Computed values

[r2SCAN on HSE06 geometries] c-silicon, gold–sulfur defect pair (Au_Si–S_Si), charge 0, spin 1/2, about Cs symmetry, nucleus: Au with 3 Si at 2.35 to 2.38 Å and 1 S at 2.77 Å, part of the defect and with the most spin (remark: transition-metal guests' couplings missed their lab check; the orbital term is left out, and may be large): isotropic ¹⁹⁷Au hyperfine coupling a = -46.2 MHz, axial ¹⁹⁷Au hyperfine coupling b (A∥ = a + 2b) = 19.8 MHz